Formula, Space group, Case, Functional, Remark, Formation energy [eV]
Ga8P5As3, "R3m, no. 160", "neutral As on the Ga site (As(Ga)) (site 2 of 8), 48-atom cell, chemical potentials of the pure elements", HSE06, doubtful: it includes the strain energy of another functional's geometry, 2.79
IrRh2NiAl4, "R-3m, no. 166", "neutral Ni on the Ir site (Ni(Ir)), 32-atom cell, chemical potentials of the pure elements", PBEsol, -, 0.66
In7GaSe4S4, "P1, no. 1", "neutral missing In atom (v(In)) (site 2 of 7), 32-atom cell, chemical potentials of the pure elements", HSE06+D3(BJ), doubtful: it includes the strain energy of another functional's geometry, 3.23
Zn4Al3, "P63/m, no. 176", "neutral Zn on the Al site (Zn(Al)), 28-atom cell, Al-rich growth conditions", optB86b-vdW, doubtful: it includes the strain energy of another functional's geometry, -0.18
Sn3Ge8Si, Cm, "neutral Ge vacancy (site 8 of 8), 36-atom cell, from the pure elements", r²SCAN, -, 1.59
LiMnSb, "P4/nmm, no. 129", "neutral Sb self-interstitial (Sb(i)), 24-atom cell, chemical potentials of the pure elements", optB88-vdW, doubtful: it includes the strain energy of another functional's geometry, 0.94
Pd5Au2Ag, "Pbam, no. 55", "neutral Ag on the Au site (Ag(Au)), 32-atom cell, chemical potentials of the pure elements", WC, doubtful: it includes the strain energy of another functional's geometry, 0.10
Mg4YPt5, "P4/mmm, no. 123", "neutral Pt on the Mg site (Pt(Mg)) (10-fold site), 40-atom cell, chemical potentials of the pure elements", vdW-DF2, doubtful: it includes the strain energy of another functional's geometry, 1.66
YAuGa6, "P4/mmm, no. 123", "neutral C interstitial defect (C(i)), 32-atom cell, chemical potentials of the pure elements", PET-OMat-S (machine-learned potential), -, 5.09
Mg2SiTe4, "I-42m, no. 121", "neutral Si on the Te site (Si(Te)), 56-atom cell, chemical potentials of the pure elements", LAK, doubtful: it includes the strain energy of another functional's geometry, 2.70
Mg3VO4, "Pm-3m, no. 221", "neutral missing O atom (Va(O)) (next to 6 Mg), 32-atom cell, chemical potentials of the pure elements", HSE06, doubtful: it includes the strain energy of another functional's geometry, 7.00
TiAuZn2, "Fm-3m, no. 225", "neutral Au on the Zn site (Au(Zn)), 32-atom cell, chemical potentials of the pure elements", PBEsol, -, -0.32
Ga5PSb4, "I-4, no. 82", "neutral Sb on the P site (Sb(P)), 40-atom cell, chemical potentials of the pure elements", r²SCAN, -, 0.57
Si3CGe2, "P3m1, no. 156", "neutral missing Ge atom (v(Ge)) (site 2 of 2), 24-atom cell, chemical potentials of the pure elements", rSCAN, doubtful: it includes the strain energy of another functional's geometry, 2.36
MgSc2Al9, "P4/mmm, no. 123", "neutral Mg on the Sc site (Mg(Sc)), 48-atom cell, chemical potentials of the pure elements", HSE06, doubtful: it includes the strain energy of another functional's geometry, 2.12
Rb2Te5, "C2/m, no. 12", "neutral missing Rb atom (v(Rb)), 28-atom cell, Rb-rich growth conditions", HSE06, doubtful: it includes the strain energy of another functional's geometry, 2.91